Calculated properties

With HSE06, we obtain for the Ta<sub>Hf</sub>–Sr<sub>Hf</sub> complex in o-HfO<sub>2</sub> in Pca2<sub>1</sub> (charge -2, spin 1/2, about C1 symmetry, nucleus: O with 3 Hf at 2.12 to 2.28 Å and 1 Ta at 2.15 Å, 2.15 Å from the atom with the most spin) (remark: the electron may be partly the host's own) an a<sub>iso</sub>(¹⁷O) of 1.55 MHz, an axial component of the ¹⁷O hyperfine tensor, (A∥ − A<sub>iso</sub>)/2 of -3.39 MHz, a ¹⁷O C<sub>Q</sub> of -1.11 MHz, an electric field gradient asymmetry parameter of 0.78, a net spin within the atom's Voronoi cell of 0.039 electrons and a PAW-sphere p spin population of the atom of 0.006 electrons. With PBEsol on HSE06 geometries, we obtain for the Ti<sub>Hf</sub>–F<sub>O</sub> complex in ordered Hf<sub>0.5</sub>Zr<sub>0.5</sub>O<sub>2</sub> in Pc (polar orthorhombic phase, Hf and Zr in alternate (001) planes, charge +2, spin 1/2, on the O site with 1 Hf and 2 Zr at a mean 2.11 Å, about C1 symmetry, nucleus: O with 1 Ti at 1.88 Å, 1 Zr at 2.28 Å and 1 Hf at 2.53 Å, 2.22 Å from the atom with the most spin) an a<sub>iso</sub>(¹⁷O) of -31.8 MHz, an axial component of the ¹⁷O hyperfine tensor, (A∥ − A<sub>iso</sub>)/2 of -57.6 MHz, a ¹⁷O C<sub>Q</sub> of -5.07 MHz and a net spin within the atom's Voronoi cell of 0.378 electrons. With r2SCAN on HSE06 geometries, we obtain for the Na<sub>i</sub>–S<sub>O</sub> complex in quartz (SiO<sub>2</sub>) in P3<sub>2</sub>21 (charge 0, spin 1/2, about C1 symmetry, nucleus: O with 2 Si at 1.61 Å, 3.63 Å from the atom with the most spin) (remark: in a test radical the isotropic part was over 25% off the all-electron value) an a<sub>iso</sub>(¹⁷O) of -9.41 MHz and an axial component of the ¹⁷O hyperfine tensor, (A∥ − A<sub>iso</sub>)/2 of -1.41 MHz. With r2SCAN on HSE06 geometries, we obtain for the N<sub>O</sub>–Li<sub>Ga</sub> complex in β-Ga<sub>2</sub>O<sub>3</sub> (charge +2, spin 1/2, on the Ga site with 4 O at a mean 1.84 Å and the O site with 3 Ga at a mean 1.87 Å, about C1 symmetry, nucleus: O with 1 N at 1.33 Å and 2 Ga at 2.17 to 2.22 Å, 1.33 Å from the atom with the most spin) (remark: in a test radical the isotropic part was over 25% off the all-electron value) an a<sub>iso</sub>(¹⁷O) of -36.8 MHz and an axial component of the ¹⁷O hyperfine tensor, (A∥ − A<sub>iso</sub>)/2 of -31.9 MHz. Calculations on an Ir<sub>Al</sub> center in α-Al<sub>2</sub>O<sub>3</sub> (charge -1, spin 1/2, about C1 symmetry, nucleus: O with 4 Al at 1.85 to 2.01 Å, 4.75 Å from the atom with the most spin) with HSE06 yield an a<sub>iso</sub>(¹⁷O) of -5.60 MHz, an axial component of the ¹⁷O hyperfine tensor, (A∥ − A<sub>iso</sub>)/2 of -1.01 MHz, a ¹⁷O C<sub>Q</sub> of 3.29 MHz, an electric field gradient asymmetry parameter of 0.38, a net spin within the atom's Voronoi cell of 0.006 electrons and a net s-electron spin within the atom's projector augmented-wave sphere of 0.001 electrons. Calculations on the Ge<sub>Zr</sub>–C<sub>O</sub> complex in baddeleyite (ZrO<sub>2</sub>) (charge -1, spin 1/2, on the O site with 4 Zr at a mean 2.21 Å, about C1 symmetry, nucleus: O with 3 Zr at 2.05 to 2.17 Å, 3.09 Å from the atom with the most spin) with HSE06 (remark: this charge is never the stable one) yield an a<sub>iso</sub>(¹⁷O) of -6.55 MHz, an axial component of the ¹⁷O hyperfine tensor, (A∥ − A<sub>iso</sub>)/2 of -3.30 MHz, a ¹⁷O C<sub>Q</sub> of -0.73 MHz, an electric field gradient asymmetry parameter of 0.30, a net spin within the atom's Voronoi cell of 0.024 electrons and a net s-electron spin within the atom's projector augmented-wave sphere of 0.001 electrons.